rev-vdW-DF2//r2SCAN+rVV10 predicts that SiMe3(OMe) adsorbed on bare Si(100), with buckled dimers (p(2×2)) (coverage 0.85 per nm², reacted: split into SiC3H9O (on Si) and CH3 (on Si), 1 C-O bond opened) (remark: the same calculation in r2SCAN+rVV10 missed its lab check; other products may be lower) has a reactive adsorption energy from the gas (negative if exothermic) of -3.94 eV.
rev-vdW-DF2//r2SCAN+rVV10 gives HCOOH on CH3-passivated amorphous SiO2 with 4.1 Si-bound CH3 groups per square nanometre (coverage 0.69 per nm², reacted: C2H5O2 (with CH3 from the surface, on Si)) (remark: not checked against measurements; one small patch, and a learned potential made the glass; other products may be lower) a reactive adsorption energy from the gas (negative if exothermic) of -1.03 eV.